Computed values

compound, case, functional, remark, result
OH-terminated amorphous SiO₂ (4.1 OH nm⁻²), "reaction [C5H13O2Si]* + Ru(PhEt)(Et-chd) → [C5H13O2Si]Ru(PhEt)* + Et-chd (Ru(PhEt)(Et-chd) = (1-ethyl-1,4-cyclohexadiene)(ethylbenzene)ruthenium) at a full inhibitor layer of trimethoxy(propyl)silane (bound by Si(nPr)(OMe)3 + H* → SiC5H13O2* + CH4O; 2.8 per nm²), less one molecule per cell,, 1.45 nm² cell", r2SCAN+rVV10, "not checked against measurements; from a constrained structure, not a true saddle; one patch of a glass that a learned potential made; the constraint may raise the top; the products lie above the transition state; the slab has a lower form", transition-state energy (relative to the separated reactants) 2.02 eV
organosilicate glass (SiCOH) with CH3/Si = 1/3 (Si₃₀C₁₀O₅₅H₃₀ model), "reaction Si-CH3 + HF → Si-F + CH4 of one molecule with one Si-CH3 bond, at one 1.84 Å bond picked as typical, with the attacked Si bonded to 3 O and 1 C, and the leaving C to 3 H and 1 Si at angles of 111°, 111° and 111° to the bond", rev-vdW-DF2 on r2SCAN+rVV10 geometries, "barely checked against measurements; the glass is a bond-switching model; probably about 0.2 eV too low, to judge by coupled cluster on molecules", transition-state energy (relative to the free gas and the empty glass) 1.38 eV; activation barrier (from the molecule's lowest state beside the bond) 1.90 eV
"organosilicate glass (SiCOH) in porous form (methyl:Si = 2:3, cell formula Si₂₇C₁₈O₄₅H₅₄)", "reaction Si-CH3 + HF → Si-F + CH4 of one molecule with one Si-CH3 bond, at one 1.84 Å bond picked for a low transition state, with the attacked Si bonded to O at 1.62, O at 1.62, O at 1.63 and C at 1.84 Å, and the leaving C to H at 1.09, H at 1.09, H at 1.10 and Si at 1.84 Å at angles of 110°, 111° and 111° to the bond", r2SCAN+rVV10, "barely checked against measurements; the glass is a bond-switching model; probably about 0.2 eV too low, to judge by coupled cluster on molecules", transition-state energy (relative to the free gas and the empty glass) 1.25 eV; activation barrier (from the molecule's lowest state beside the bond) 1.71 eV
OH-terminated amorphous HfO₂ (6.7 OH nm⁻²), "reaction [C4H9S]* + Ru(EtCp)2 → EtCp* + [C4H9S]Ru(EtCp) (Ru(EtCp)2 = bis(ethylcyclopentadienyl)ruthenium) at a full inhibitor layer of butanethiol (bound by BuSH + OH* → C4H9S* + H2O; 3.3 per nm²), less one molecule per cell,, 1.19 nm² cell", ωB97M-V//r2SCAN+rVV10, "not checked against measurements; a lower path may exist; from a constrained structure, not a true saddle; one patch of a glass that a learned potential made; the constraint may raise the top; the true top may be higher", transition-state energy (relative to the separated reactants) 2.88 eV; activation barrier (from the adsorbed state) 4.07 eV